{"compound": "B₃PAs₂", "space_group": "Imm2", "system": "biaxially strained by +2.4% in the (100) plane, cell otherwise fixed", "method": "GFN1-xTB (tight binding)", "lowest optical phonon at the zone centre (negative if imaginary) [cm⁻¹]": 171.5}
{"compound": "Hf2SSe3", "space_group": "P3m1", "method": "r2SCAN+rVV10", "lowest optical phonon at the zone centre (negative if imaginary) [cm⁻¹]": 21.06}
{"compound": "LuZnAlC₂", "space_group": "P4̄m2", "method": "PET-OMAD-S (machine-learned potential)", "lowest optical phonon at the zone centre (negative if imaginary) [cm⁻¹]": 111.1}
{"compound": "PtNi₃AuZn₃", "space_group": "P4̄m2", "method": "PET-OMat-S (machine-learned potential)", "lowest optical phonon at the zone centre (negative if imaginary) [cm⁻¹]": 77.94}
{"compound": "vanadium dioxide", "system": "sheet", "method": "GGA-PBE", "lowest optical phonon at the zone centre (negative if imaginary) [cm⁻¹]": 279.7}
{"compound": "ordered Ge₀.₁₂₅Si₀.₈₇₅", "space_group": "P4̄3m", "system": "(001) biaxial strain, ε = -3.6%", "method": "Tersoff (force field)", "lowest optical phonon at the zone centre (negative if imaginary) [cm⁻¹]": 189.1}
{"compound": "molybdenum ditelluride", "system": "sheet", "method": "revPBE+SOC", "lowest optical phonon at the zone centre (negative if imaginary) [cm⁻¹]": 112.2}
{"compound": "fluorite-type Al₂Cu", "system": "(001) biaxial strain, ε = -3%", "method": "r²SCAN", "lowest optical phonon at the zone centre (negative if imaginary) [cm⁻¹]": 262.3}
{"compound": "ordered W₀.₂₅Mo₀.₇₅Ru₃", "space_group": "Pmm2", "method": "PET-OMat-S (machine-learned potential)", "lowest optical phonon at the zone centre (negative if imaginary) [cm⁻¹]": 84.20}
{"compound": "Ag₂TaNbO₆", "space_group": "R3", "method": "GGA-PBE", "lowest optical phonon at the zone centre (negative if imaginary) [cm⁻¹]": 63.49}
{"compound": "CdCl2-type cadmium bromide", "method": "PBE+D3(BJ)", "lowest optical phonon at the zone centre (negative if imaginary) [cm⁻¹]": 76.00, "mean electronic relative permittivity": 4.143, "long-wavelength refractive index (mean over directions)": 2.035, "birefringence (extraordinary less ordinary index)": -0.172, "observed": "refractive index = 1.866 (at 589 nm, least principal value)"}
{"compound": "Gd2O3", "space_group": "P-3m1", "system": "on the lattice of La2O3", "method": "MACE-MPA-0 (machine-learned potential)", "lowest optical phonon at the zone centre (negative if imaginary) [cm⁻¹]": -58.60}
{"compound": "Sr2HfSnO6", "space_group": "I4/m", "system": "+2% uniaxial strain along [110], other dimensions held", "method": "SevenNet-0+D3(BJ) (machine-learned potential)", "lowest optical phonon at the zone centre (negative if imaginary) [cm⁻¹]": -93.89}
{"compound": "AsPN₂I₄", "space_group": "Cm", "method": "PET-MAD-S 1.6+D3(BJ) (machine-learned potential)", "lowest optical phonon at the zone centre (negative if imaginary) [cm⁻¹]": 15.27}
{"compound": "TaW₂Mo₃", "space_group": "Pm", "method": "PET-MAD-S 1.6 (machine-learned potential)", "lowest optical phonon at the zone centre (negative if imaginary) [cm⁻¹]": 104.4}
{"compound": "Ge3Si", "space_group": "C2/m", "method": "LDA", "lowest optical phonon at the zone centre (negative if imaginary) [cm⁻¹]": 62.03}